Calculated properties

Crystal, Space group, Method, min. optical phonon freq. at Γ (imag. as negative) [cm-1]
Sc₄YN₅, Immm, PET-MAD-S 1.6 (machine-learned potential), 154.1